Simulation summary

Compound; Space group; Case; Theory; Remark; Largest atomic spin magnetic moment [Bohr magnetons]
InNiF6; R-3; +3% uniaxial strain along [0001]; HSE06; doubtful: the run may have ended in a false, metastable or unconverged electronic or spin state; 0.916